Computed values

HSE06 on r2SCAN geometries run on amorphous InGaZnO4, O atom (bonded to 1 In, 2 Ga and 1 Zn; to 1 In, 1 Ga and 1 Zn without the defect; 3.83 Å from the defect) at interstitial H (charge -1; as a hydroxyl; nearest metals Ga at 2.4 Å, Zn at 2.7 Å, In at 2.7 Å, Ga at 2.9 Å and Ga at 3.0 Å) (remark: such values missed their lab check; a learned potential made the glass; metals trap two of the electrons, and in HSE06 such forms are almost never as stable as charge +1; includes a lasting rearrangement of the glass; the sign means little, as η is near 1) finished: NQCC C_Q for ¹⁷O = 1.75 MHz